{"formula": "SiF3–AsH2 cluster model of As-doped silicon with its Si–As bond cleaved by HF2⁻ in aqueous solution", "case": "associative pathway, 3 additional explicit waters, etchant concentration 1 mol/L", "xc": "ωB97M-V/C-PCM//B3LYP-D4", "remark": "this method missed its lab check; rough, as its top isn't a saddle", "Gibbs energy barrier at 25 °C (largest rise from the reactants or any minimum reached first) [kJ/mol]": 39.8, "log10 of the Eyring rate per bond in s⁻¹ (25 °C, 1 mol/L of etchant)": 5.8}
{"formula": "wurtzite ZnO", "sg": "P63mc", "case": "Te-for-O substitution, charge +1, spin 1/2, about C1 symmetry, nucleus: Te with 4 Zn at 2.51 to 2.64 Å, part of the defect and with the most spin", "xc": "r2SCAN on HSE06 geometries", "remark": "the isotropic part lacks core polarization; in a test radical the isotropic part was over 25% off the all-electron value", "isotropic ¹²⁵Te hyperfine coupling a [MHz]": 425, "axial ¹²⁵Te hyperfine coupling b (A∥ = a + 2b) [MHz]": -670}